First-principles data

## AlCoMn2 (F-43m), substitutional Ag impurity at the Mn site (AgMn) (next to 4 Co and 4 Mn), 1/16 substitution
DFT-r2SCAN results
remark: doubtful: the run may have ended in a false, metastable or unconverged electronic or spin state
unit-cell parameter a: 5.913 angstrom
average of the 8 shortest interatomic distances from the doping site: 2.600 angstrom
ΔV/V (per-atom volumes): 0.241 %

## TiCrCN (P-1), neutral Ti vacancy (VTi) (next to 2 C and 4 N), supercell of 32 atoms
DFT-r2SCAN results
remark: doubtful: the result may owe much to the strain of another method's geometry
D(E) averaged from about 0.4 eV below to about 0.4 eV above EF: 0.341 states/eV per atom
spin polarisation of the electronic states near the Fermi level: -12.07 %
total spin magnetic moment of the cell: 0.622 μB

## Pd3Pt4 (Immm), (010) slab, 9.8-Å-thick slab
EAM (force field) results
surface energy per unit area: 2.02 J m-2

## TiBi2O5 (Cmc21), substitutional S impurity at the O site (SO) (1-fold site), 1/20 substitution
DFT-HSE06 results
computed maximum bandgap in the neighbourhood of the Fermi energy: 3.596 eV
computed electronic gap between occupied and empty levels: 3.596 eV

## LaY2Fe2Ni7 (C2)
DFT-r2SCAN results
net spin moment: 0.56 μB per atom

## lanthanum platinum bismuthide (LaPtBi) (P63mc)
MACE-MPA-0 (machine-learned potential) results
ΔHf: -0.96 eV per atom

## Ni4ScLa (F-43m), substitutional Hf impurity at the Sc site (HfSc), 1/4 substitution
vdW-DF2 results
D(E) averaged from about 0.4 eV below to about 0.4 eV above EF: 0.737 states/eV per atom

## BiSc2La2Sb (I4mm)
DFT-PBEsol results
ΔHf: -0.81 eV per atom

## GaNiO3 (R-3)
DFT-PBEsol results
elastic constant C13: 152.7 GPa
elastic constant C33: 313.1 GPa
elastic constant C44: 50.56 GPa
max. atomic spin moment ms: 0.774 μB
νH: 0.386
polycrystalline P-wave velocity: 6.859 km/s

## Gd2S3-type yttrium oxide, (001) slab, 6.4-Å-thick slab
DFT-r2SCAN results
ionization potential: 7.55 eV

## ZnAu2Ni (P4/mmm), neutral Zn vacancy (VZn), 32-atom host supercell, chemical potentials taken from the elemental phases
DFT-HSE06 results
remark: doubtful: it includes the strain energy of another functional's geometry
E_form: 1.50 eV

## vanadium nitride (VN) (I41md), (110) slab, 4.7-Å-thick slab
DFT (LDA) results
ionization potential: 3.83 eV

## Sn4Ni3PdSr2 (P-4m2), neutral Ni-on-Sn antisite (NiSn) (site 3 of 3), supercell of 30 atoms
DFT-r2SCAN results
D(E) averaged from about 0.4 eV below to about 0.4 eV above EF: 0.617 states/eV per atom

## Zr4BTe4 (C2/m), (010) slab, 5.6-Å-thick slab
DFT-r2SCAN results
workfunction: 4.08 eV

## Zn9Sc2Ca (C2/m), (100) slab, 12.8-Å-thick slab
BLYP results
D(E) averaged from about 0.2 eV below to about 0.2 eV above EF: 0.629 states/eV per atom

## Al2BPAs2 (P3m1), (11-20) slab, 7.5-Å-thick slab
DFT-HSE06 results
electron affinity: 4.25 eV

## Zn5Hg2Te7 (Cm), substitutional Al impurity at the Zn site (AlZn) (site 3 of 5), with 10% aluminum
DFT-r2SCAN results
computed maximum bandgap in the neighbourhood of the Fermi energy: 0.754 eV
computed electronic gap between occupied and empty levels: 0.000 eV

## Cu5Pt7 (Pmm2), substitutional Co impurity at the Pt site (CoPt) (site 5 of 5), with 4.76% cobalt
DFT-r2SCAN results
D(E) averaged from about 0.4 eV below to about 0.4 eV above EF: 0.663 states/eV per atom
spin polarisation of the electronic states near the Fermi level: -5.91 %
max. atomic spin moment ms: 2.265 μB

## Cd3SSe2 (P3m1), substitutional In impurity at the Cd site (InCd) (site 3 of 6), 1/18 substitution
DFT-r2SCAN results
remark: doubtful: the moment doesn't fit the electron count, so bands are partly filled on this k-mesh
computed maximum bandgap in the neighbourhood of the Fermi energy: 0.762 eV
computed electronic gap between occupied and empty levels: 0.000 eV

## SnPt3 (P63/mmc), (10-10) slab, 9.8-Å-thick slab
DFT-HSE06 results
computed bandgap energy: 0.00 eV

## NbV3Te8 (R-3m), sheet, 2 layers
BEEF-vdW results
net spin moment: 0.33 μB per atom

## Sc2In2GaN5 (Immm), (010) surface, 4.6 Å film
DFT-HSE06 results
electron affinity: 2.84 eV

## aluminum monoxycarbide (Al2CO) (I-42d)
DFT-HSE06 results
computed maximum bandgap in the neighbourhood of the Fermi energy: 2.849 eV
computed electronic gap between occupied and empty levels: 2.849 eV

## Cr3Pd2 (I4/mmm), (110) surface, 5.9 Å film
DFT-PBEsol results
remark: doubtful
D(E) averaged from about 0.2 eV below to about 0.2 eV above EF: 1.024 states/eV per atom
spin polarisation of the electronic states near the Fermi level: 15.88 %
max. atomic spin moment ms: 0.940 μB